ωB97M-V//ωB97X-D3(BJ) gives the gas-phase dissociative ionization e⁻ + Si(OMe)3(O2CH) → Si(OMe)3⁺ + O2CH + 2 e⁻ (remark: not checked against measurements) a thermodynamic threshold (T = 0 K) of 11.57 eV.

r2SCAN-D4//ωB97X-D3(BJ) predicts that the gas-phase dissociative electron attachment e⁻ + Hf(NMe2)4 → Hf(NMe2)3⁻ + NMe2 (remark: not checked against measurements) has a thermodynamic threshold (T = 0 K) of 3.76 eV.

r2SCAN-D4//ωB97X-D3(BJ) predicts that the electron-induced loss of a singly charged fluorine cation from gas-phase ReOF2 leaving neutral ReOF and 2 free electrons (remark: not checked against measurements) has a thermodynamic threshold (T = 0 K) of 23.13 eV.

r2SCAN-D4//ωB97X-D3(BJ) gives the gas-phase dissociative electron attachment e⁻ + IrCp(CO)(py) → Ir(CO)(py) + Cp⁻ (py: pyridine) (remark: not checked against measurements) a thermodynamic threshold (T = 0 K) of 1.36 eV.